r2SCAN+rVV10 gives a freestanding anatase (I41/amd) TiO$_{2}$ (101) slab with 6 cation layers (2×1 cell, bare, doped with 1 N for O and 1 F for O per 39 Å² cell, dopants in the middle layers) (remark: not checked against measurements; the k-mesh can miss a band edge) an ionization energy averaged over both surfaces of 7.42 eV, an average electron affinity (EA) of the top and bottom surfaces of 5.04 eV and a theoretical E$_{g}$ (counting any surface states) of 2.4 eV.
r2SCAN+rVV10 gives a free-standing (101) film of 10 cation layers cut from rutile (P42/mnm) GeO2 (bare) (remark: the same calculation in HSE06 missed its lab check; the k-mesh can miss a band edge) an ionization energy from the bulk VBM averaged over both surfaces of 7.75 eV.
r2SCAN+rVV10 predicts that a freestanding Hf$_{0.5}$Zr$_{0.5}$O$_{2}$ membrane with (101) faces and 8 cation layers, derived from the polar oIII polymorph (Pca2_1) (polarization along c, alternating Hf and Zr planes, biaxially strained by +1.5%, passivated with 1 OH⁻ (positive face) and 1 H⁺ (negative face) per 38 Å² cell) (remark: not checked against measurements; sensitive to the arrangement of H; the k-mesh can miss a band edge) has an IP of the P+ surface of 6.91 eV, an E$_{vac}$ − E$_{VBM}$ at the negative polar surface of 5.38 eV, an electron affinity (EA) on the face with positive polarisation charge of 3.23 eV, an E$_{vac}$ − E$_{CBM}$ at the negative polar face of 1.70 eV and a theoretical E$_{g}$ (counting any surface states) of 3.7 eV.
r2SCAN+rVV10 predicts that a free-standing (-111) slab of monoclinic (P21/c) ZrO$_{2}$ with 6 cation layers (with 2 H2O taken up on each face, doped with 1 Si for Zr per 44 Å² cell, dopants in the outermost cation layer) (remark: not checked against measurements; includes a lasting rearrangement of the host; sensitive to the arrangement of H; the k-mesh can miss a band edge) has an ionization energy of the surface near the dopants of 7.38 eV, a VBM depth below the far-side vacuum level of 6.62 eV, an E$_{EA}$ at the dopant-side face of 3.14 eV, a χ (surface far from the dopants) of 2.38 eV and a theoretical E$_{g}$ (counting any surface states) of 4.2 eV.
one-shot HSE06 on r2SCAN+rVV10 orbitals and geometries gives a freestanding Hf$_{0.5}$Zr$_{0.5}$O$_{2}$ membrane with (010) faces and 6 cation layers, derived from the polar oIII polymorph (Pca2_1) (polar axis c, Hf and Zr in alternate planes, 2×1 cell, bare, doped with 1 La for Hf and 1 interstitial H per 53 Å² cell, dopants in the second cation layer) (remark: not checked against measurements; the k-mesh can miss a band edge) an ionization energy of the surface near the dopants of 8.81 eV, a VBM depth below the far-side vacuum level of 8.84 eV, an E$_{EA}$ at the dopant-side face of 3.40 eV, a χ (surface far from the dopants) of 3.43 eV and a theoretical E$_{g}$ (counting any surface states) of 5.4 eV.
r2SCAN+rVV10 gives a freestanding anatase (I41/amd) TiO$_{2}$ (101) slab with 6 cation layers (p(2×1), clean surfaces, 2 substitutional In at Ti sites with 1 O vacancy per 39 Å² cell, dopants in the surface cation layer) (remark: not checked against measurements; the k-mesh can miss a band edge) an ionization energy of the surface near the dopants of 7.07 eV, a VBM depth below the far-side vacuum level of 7.67 eV, an E$_{EA}$ at the dopant-side face of 4.45 eV, a χ (surface far from the dopants) of 5.05 eV and a theoretical E$_{g}$ (counting any surface states) of 2.6 eV.
r2SCAN+rVV10 gives a free-standing (110) slab of monoclinic (P21/c) HfO$_{2}$ with 8 cation layers (after adsorption of 3 HCl per 38 Å² on each of the two surfaces) (remark: not checked against measurements; sensitive to the arrangement of H; the k-mesh can miss a band edge) an ionization energy averaged over both surfaces of 8.14 eV and an average electron affinity (EA) of the top and bottom surfaces of 4.05 eV.
r2SCAN+rVV10 gives a t-Hf$_{0.5}$Zr$_{0.5}$O$_{2}$ (101) slab in vacuum (P42/nmc, 6 cation layers) (indexed on a 3.6 × 3.6 × 5.2 Å cell, Hf and Zr in alternate planes, bare, doped with 1 Ta for Hf and 1 N for O per 45 Å² cell, dopants in the second cation layer) (remark: not checked against measurements; the doped film is only metastable; the k-mesh can miss a band edge) an ionization energy of the surface near the dopants of 6.03 eV, a VBM depth below the far-side vacuum level of 7.16 eV, an E$_{EA}$ at the dopant-side face of 2.55 eV, a χ (surface far from the dopants) of 3.68 eV and a theoretical E$_{g}$ (counting any surface states) of 3.5 eV.